First-principles data

crystal & space group & system & method & result \\
\hline
CdZn$_{6}$O$_{7}$ & Imm2, No. 44 & cell parameters taken from MgZn$_{6}$O$_{7}$ & DFT-PBE & avg. NN distance r$_{NN}$ 1.986 Å; avg. NN distance at the Cd site (4 neighbors) 2.183 Å \\
NbW$_{2}$MoSe$_{8}$ & Pmm2, No. 25 & -2.25% biaxial (010) strain at constant perpendicular cell length & PBE+D3(BJ) & avg. NN distance r$_{NN}$ 2.526 Å; min. Mo–1NN distance 2.521 Å; longest Mo–neighbour distance in the first coordination sphere 2.524 Å \\
PtCoNiAl & P4mm, No. 99 & cell parameters taken from TiCoNiAl & DFT-PBE & avg. NN distance r$_{NN}$ 2.507 Å; avg. NN distance at the Pt site (14 neighbors) 2.760 Å \\
fluorite-type Al2Cu & Fm-3m & -3% biaxial strain in the (001) plane, other dimensions held & DFT-r2SCAN & avg. NN distance r$_{NN}$ 2.432 Å; min. Al–1NN distance 2.432 Å; longest Al–neighbour distance in the first coordination sphere 2.432 Å \\
FeOCl & P2/c & -1.5% uniaxial strain along [100], other dimensions held & rVV10 & avg. NN distance r$_{NN}$ 2.061 Å; min. Cl–1NN distance 2.361 Å; longest Cl–neighbour distance in the first coordination sphere 2.361 Å \\
ZrAu & Pm$\bar{3}$m, No. 221 & cell parameters taken from TiAu & DFT-PBEsol & avg. NN distance r$_{NN}$ 2.796 Å; avg. NN distance at the Zr site (8 neighbors) 2.796 Å \\
ZnO & - & +3% biaxial (0001) strain at constant perpendicular cell length & DFT-PBEsol & avg. NN distance r$_{NN}$ 2.012 Å; min. O–1NN distance 2.012 Å; longest O–neighbour distance in the first coordination sphere 2.012 Å \\
MnFe2Al & I4/mmm & +1.5% biaxial strain in the (100) plane, other dimensions held & DFT-PBEsol & avg. NN distance r$_{NN}$ 2.434 Å; min. Al–1NN distance 2.437 Å; longest Al–neighbour distance in the first coordination sphere 2.457 Å \\
ordered Cs$_{0.5}$K$_{1.5}$Se$_{3}$ & Cm, No. 8 & cell parameters taken from CsRb$_{3}$Se$_{6}$ & DFT-PBEsol & avg. NN distance r$_{NN}$ 2.810 Å; average distance from the K site to its first coordination shell 3.519 Å \\
Co$_{2}$IrAl & C2/m, No. 12 & cell parameters taken from Co$_{2}$NiAl & DFT-PBEsol & avg. NN distance r$_{NN}$ 2.445 Å; avg. NN distance at the Ir site (12 neighbors) 2.499 Å \\
LuAlO$_{3}$ & R3c, No. 161 & cell parameters taken from InAlO$_{3}$ & DFT-PBE & avg. NN distance r$_{NN}$ 1.951 Å; avg. NN distance at the Lu site (6 neighbors) 2.246 Å \\
Cd$_{3}$SnSe$_{4}$ & Cmmm, No. 65 & cell parameters taken from Cd$_{3}$ZnSe$_{4}$ & DFT-PBEsol & avg. NN distance r$_{NN}$ 2.757 Å; avg. NN distance at the Sn site (2 neighbors) 2.831 Å \\